crystal; case; method; remark; standard Gibbs energy change at 25 °C [kJ/mol]
the aqueous conversion of [Hg(NH3)(H2O)5]²⁺ (distorted octahedral, singlet) to [Hg(NH3)(H2O)]²⁺ (linear, singlet); balanced by liquid water; LC-ωPBE-D3(BJ)/SMD//B3LYP-D4 with no outer waters; not checked against measurements; -2.4
aqueous conversion of [Hf(HPO4)(OH)2(H2O)3] (pentagonal bipyramidal, singlet, ligand bound by 2 phosphoryl O, protonated at phosphoryl O) to [Hf(HPO4)(OH)2(H2O)4] (dodecahedral, singlet, ligand bound by 2 phosphoryl O, protonated at phosphoryl O); "balanced by liquid water; ligand, in any protonation state: phosphate"; ωB97M-V/SMD//B3LYP-D4 with 12 explicit outer waters and a learned potential's vibrations; "not checked against measurements; unsure by about 10 kJ/mol"; 4.0
aqueous conversion of [Pb(C2H3N3)(H2O)5]²⁺ (distorted pentagonal pyramidal, singlet, ligand bound by 1 ring N, protonated at ring N) to [Pb(C2H3N3)(H2O)4]²⁺ (square pyramidal, singlet, ligand bound by 1 ring N, protonated at ring N); "balanced by liquid water; ligand, in any protonation state: 1,2,4-triazole"; ωB97M-V/SMD//B3LYP-D4 with no outer waters; not checked against measurements; -5.9
aqueous conversion of [Ta(C2H3O2)(OH)4(H2O)] (octahedral, singlet, ligand bound by 1 carboxyl O) to [TaO(C2H3O2)(OH)2(H2O)] (octahedral, singlet, ligand bound by 2 carboxyl O); "balanced by liquid water; ligand, in any protonation state: acetate"; LC-ωPBE-D3(BJ)/SMD//B3LYP-D4 with no outer waters; not checked against measurements; 16.5